First-principles data

When the gas-phase dissociative ionization e⁻ + Mg(iPr)2 → Mg(iPr) + iPr⁺ + 2 e⁻ is calculated with PBE0-D3(BJ)//ωB97X-D3(BJ) (remark: not checked against measurements), the thermochemical threshold Eth(0 K) is 9.22 eV. We ran CCSD(T)//ωB97X-D3(BJ) on the Hf(GeH3)Cl2⁺ + Cl + 2e⁻ channel in electron ionization of gaseous Hf(GeH3)Cl3 (remark: not checked against measurements) and found that its thermochemical threshold Eth(0 K) is 12.79 eV. When the gas-phase dissociative ionization e⁻ + CoH(iPr-amd) → Co(iPr-amd) + H⁺ + 2 e⁻ (iPr-amd: N,N'-diisopropylacetamidinato) is calculated with ωB97M-V//ωB97X-D3(BJ) (remark: not checked against measurements), the thermochemical threshold Eth(0 K) is 16.55 eV. We ran ωB97M-V//ωB97X-D3(BJ) on the gas-phase dissociative electron attachment e⁻ + Hf(NMe2)3(OAc) → Hf(NMe2)3 + OAc⁻ (remark: not checked against measurements) and found that its thermochemical threshold Eth(0 K) is 2.80 eV. When the reaction MoCl5(SH)(g) + e⁻ → MoCl4(SH)⁺(g, loosely bound complex) + Cl(g) + 2e⁻ is calculated with CCSD(T)//ωB97X-D3(BJ) (remark: not checked against measurements; some of this molecule's thresholds have a large triples correction), the thermochemical threshold Eth(0 K) is 9.14 eV. We ran ωB97M-V//ωB97X-D3(BJ) on the gas-phase dissociative ionization e⁻ + CoCp(C2Me2)(CO) → Co(C2Me2)(CO)⁺ + Cp + 2 e⁻ (C2Me2: 2-butyne) (remark: not checked against measurements) and found that its thermochemical threshold Eth(0 K) is 8.87 eV. When the gas-phase dissociative electron attachment e⁻ + Te(NH2)(NHtBu) → Te(NH2) + NHtBu⁻ is calculated with ωB97M-V//ωB97X-D3(BJ) (remark: not checked against measurements), the thermochemical threshold Eth(0 K) is 1.39 eV. When the gas-phase dissociative ionization e⁻ + YPhCl2 → YPhCl + Cl⁺ + 2 e⁻ is calculated with PBE0-D3(BJ)//ωB97X-D3(BJ) (remark: not checked against measurements), the thermochemical threshold Eth(0 K) is 18.26 eV. We ran PBE0-D3(BJ)//ωB97X-D3(BJ) on the gas-phase dissociative ionization e⁻ + Ti(OtBu)4 → Ti(OtBu)3⁺ + OtBu + 2 e⁻ (remark: not checked against measurements) and found that its thermochemical threshold Eth(0 K) is 10.26 eV. We ran r2SCAN-D4//ωB97X-D3(BJ) on the gas-phase dissociative electron attachment e⁻ + ScCp2(SiH3) → ScCp(SiH3) + Cp⁻ (remark: not checked against measurements) and found that its thermochemical threshold Eth(0 K) is 2.72 eV. When the gas-phase ion-pair formation e⁻ + Rh(NMe2) → Rh⁻ + NMe2⁺ (rearranged) + e⁻ is calculated with ωB97M-V//ωB97X-D3(BJ) (remark: not checked against measurements; an atom's spin-orbit lowering may be too small), the thermochemical threshold Eth(0 K) is 7.06 eV. We ran CCSD(T)//ωB97X-D3(BJ) on the gas-phase ion-pair formation e⁻ + AsCl2(NEt2) → AsCl2⁻ + NEt2⁺ (rearranged) + e⁻ (remark: not checked against measurements; a ground state's spin is unsure) and found that its thermochemical threshold Eth(0 K) is 5.96 eV. We ran r2SCAN-D4//ωB97X-D3(BJ) on the gas-phase ion-pair formation e⁻ + AlCl2(hmds) → AlCl(hmds)⁺ (rearranged) + Cl⁻ + e⁻ (hmds: bis(trimethylsilyl)amido) (remark: not checked against measurements) and found that its thermochemical threshold Eth(0 K) is 7.44 eV. When the gas-phase dissociative ionization e⁻ + Hf(NMe2)3(OAc) → Hf(NMe2)2(OAc)⁺ + NMe2 + 2 e⁻ is calculated with B2GP-PLYP-D3(BJ)//ωB97X-D3(BJ) (remark: not checked against measurements), the thermochemical threshold Eth(0 K) is 9.07 eV. We ran ωB97M-V//ωB97X-D3(BJ) on the gas-phase ion-pair formation e⁻ + Sb(tBu)Cl2 → SbCl2⁻ + tBu⁺ + e⁻ (remark: not checked against measurements; a ground state's spin is unsure) and found that its thermochemical threshold Eth(0 K) is 6.97 eV. When the gas-phase ion-pair formation e⁻ + LaCl2(NiPr2) → LaCl2⁻ + NiPr2⁺ (rearranged) + e⁻ is calculated with r2SCAN-D4//ωB97X-D3(BJ) (remark: not checked against measurements), the thermochemical threshold Eth(0 K) is 7.07 eV.